Calculated properties

formula	system	method	remark	result
a-In-Zn-O (cation ratio In:Zn = 1:1)	In atom (bonded to 5 O at 2.02 to 2.20 Å), sample 6, generated by quenching, no defect introduced	r2SCAN	such values missed their lab check, which had only other elements; a learned potential made the glass	nuclear quadrupole interaction constant C_Q(¹¹⁵In) 314 MHz; asymmetry parameter η of the electric field gradient tensor 0.48
a-In-Zn-O (cation ratio In:Zn = 5:1)	In atom (with a share of the trapped electrons; neighbours O at 2.11, 2.16, 2.34 and 2.53 Å; nearest metal In at 3.01 Å; 1.76 Å from the defect) at an O vacancy (charge 0; the missing O was bonded to 3 In; nearest metals In at 1.8 Å, In at 1.9 Å, In at 2.4 Å, Zn at 3.0 Å and In at 3.8 Å)	HSE06 on r2SCAN geometries	such values missed their lab check, which had only other elements; a learned potential made the glass; the sign means little, as η is near 1	nuclear quadrupole interaction constant C_Q(¹¹⁵In) -314 MHz; asymmetry parameter η of the electric field gradient tensor 0.89
amorphous phase of In-Ga-Zn-O with 2:3:1 cation stoichiometry	In atom (bonded to 5 O at 2.05 to 2.23 Å), sample 3, generated by quenching, no defect introduced	HSE06 on r2SCAN geometries	such values missed their lab check, which had only other elements; a learned potential made the glass	nuclear quadrupole interaction constant C_Q(¹¹⁵In) 185 MHz
amorphous phase of In-Ga-Zn-O with 3:2:1 cation stoichiometry	In atom (bonded to 6 O; 3.73 Å from the defect) at an O vacancy holding one H (charge +1; as H on metal; the missing O was bonded to 1 In, 1 Ga and 1 Zn; nearest metals Ga at 1.8 Å, Zn at 1.9 Å, In at 2.3 Å, Ga at 3.2 Å and Ga at 3.5 Å)	HSE06 on r2SCAN geometries	such values missed their lab check, which had only other elements; a learned potential made the glass	nuclear quadrupole interaction constant C_Q(¹¹⁵In) 284 MHz
amorphous phase of In-Ga-Zn-O with 3:1:2 cation stoichiometry	In atom (neighbours O at 2.11, 2.12, 2.14 and 2.19 Å; H at 1.82 Å; nearest metal Zn at 2.95 Å; 1.82 Å from the defect) at interstitial H (charge -1; as H on metal; nearest metals In at 1.8 Å, Zn at 2.0 Å, Ga at 2.7 Å, In at 2.8 Å and Zn at 2.9 Å)	HSE06 on r2SCAN geometries	such values missed their lab check, which had only other elements; a learned potential made the glass; usually not the lowest form at this charge; includes a lasting rearrangement of the glass	nuclear quadrupole interaction constant C_Q(¹¹⁵In) 272 MHz; asymmetry parameter η of the electric field gradient tensor 0.65
a-In-Ga-O (cation ratio In:Ga = 2:1)	In atom (bonded to 7 O at 2.06 to 2.55 Å), sample 8, generated by quenching, no defect introduced	r2SCAN	such values missed their lab check, which had only other elements; a learned potential made the glass; the sign means little, as η is near 1	nuclear quadrupole interaction constant C_Q(¹¹⁵In) 177 MHz; asymmetry parameter η of the electric field gradient tensor 0.91
a-In-Zn-O (cation ratio In:Zn = 2:1)	In atom (bonded to 5 O; 3.01 Å from the defect) at an O vacancy (charge 0; the missing O was bonded to 3 In; nearest metals In at 1.7 Å, In at 2.3 Å, In at 2.5 Å, In at 3.0 Å and In at 3.2 Å)	HSE06 on r2SCAN geometries	such values missed their lab check, which had only other elements; a learned potential made the glass; the structure isn't a minimum in HSE06	nuclear quadrupole interaction constant C_Q(¹¹⁵In) 123 MHz
a-In-Ga-O (cation ratio In:Ga = 1:1)	In atom (bonded to 6 O; 3.64 Å from the defect) at interstitial H (charge -1; as H on metal; nearest metals In at 1.8 Å, Ga at 2.9 Å, Ga at 3.0 Å, Ga at 3.2 Å and Ga at 3.3 Å)	HSE06 on r2SCAN geometries	such values missed their lab check, which had only other elements; a learned potential made the glass; usually not the lowest form at this charge	nuclear quadrupole interaction constant C_Q(¹¹⁵In) 191 MHz